Simulation summary

In4Se3S (R3m), -1% uniaxial strain along [11-20] / rVV10 / V/N: 30 Å³/atom